Calculated properties

Q: What does DFT (PBEsol) give for substitutional Y (Y_{La}) in tetragonal lanthanum metal (space group I4/mmm) (1 in 36)?
A: The substitution energy is 0.1 eV.